formula; symmetry; system; theory; log₁₀ D*_Cu (600 K, perfect crystal, MD with DFT-corrected potential, value or upper limit) [cm²/s]; base-10 logarithm of the copper ion conductivity (or its upper limit) in the pristine crystal at 600 K from molecular dynamics using a DFT-corrected interatomic potential [S/cm]; Cu diffusion activation energy Ea (pristine crystal, MD with a DFT-corrected MLIP) [eV]
monoclinic Bi2CuKTe4; P2/m; element: Cu, temperature: 600, vacancies: 0; PET-MAD corrected by r2SCAN, by classical dynamics; -5.29; -1.15; -0.06